Q: What does HSE06 give for the (10-11) surface of ilmenite-type ZnTiO3 (space group R-3) (16.7 Å film)?
A: The calculated smallest direct gap is 4.686 eV.
In the lab, bulk ZnTiO3 (R-3) shows a band gap of 3.06 eV.